SevenNet-l3i5 (machine-learned potential) run on Ga3AlP2Sb2 [Pm], neutral P-on-Sb antisite (PSb) (next to 4 Ga), 32-atom supercell, referenced to the pure elements finished: defect formation energy = -0.5 eV
GGA-PBEsol run on Pt2Ag3 [P2/m], neutral Ag monovacancy (VAg) (site 2 of 3), supercell of 30 atoms, under platinum-rich conditions finished: defect formation energy = 1.3 eV
SevenNet-0 (machine-learned potential) run on InGa3Sb4 [R3m], neutral Sb monovacancy (VSb) (site 5 of 8), 48-atom supercell, referenced to the pure elements finished: defect formation energy = 1.2 eV
SevenNet-0 (machine-learned potential) run on Ni2CuIn [I-4m2], neutral Ni monovacancy (VNi) (site 2 of 2), 32-atom supercell, referenced to the pure elements finished: defect formation energy = 0.5 eV
HSE run on RhPtAl2 [Cmmm], neutral Al-on-Pt antisite (AlPt), 32-atom supercell, referenced to the pure elements (remark: doubtful: it includes the strain energy of another functional's geometry) finished: defect formation energy = 2.5 eV
HSE run on Sr3Rh8B6 [Fmmm], neutral Rh vacancy (site 2 of 3), 34-atom cell, from the pure elements (remark: doubtful: it includes the strain energy of another functional's geometry) finished: defect formation energy = 3.2 eV
LDA run on NbCr [Pm-3m], neutral Cr-on-Nb antisite (CrNb), supercell of 32 atoms, under chromium-rich conditions (remark: doubtful: it includes the strain energy of another functional's geometry) finished: defect formation energy = 1.0 eV
GGA-PBEsol run on Mg3Y3IrCuZn [P3], neutral Y vacancy, 27-atom cell, from the pure elements finished: defect formation energy = 2.9 eV
r2SCAN+D4 run on In2GaAl3Sb6 [Pmm2], neutral Sb-on-Al antisite (SbAl) (site 1 of 2), 48-atom supercell, referenced to the pure elements finished: defect formation energy = 1.9 eV
HSE run on NaLa2FeO6 [R-3], neutral Fe-on-La antisite (FeLa), 30-atom supercell, referenced to the pure elements (remark: doubtful: it includes the strain energy of another functional's geometry) finished: defect formation energy = 6.1 eV
r2SCAN+D4 run on Cd6SSe2Te3 [P-4m2], neutral Cd-on-Te antisite (CdTe) (site 1 of 2), 24-atom supercell, referenced to the pure elements finished: defect formation energy = 3.4 eV
r2SCAN+rVV10 run on NiAg2Cu4 [I4mm], neutral Ni monovacancy (VNi), 35-atom supercell, referenced to the pure elements (remark: doubtful: it includes the strain energy of another functional's geometry) finished: defect formation energy = 0.8 eV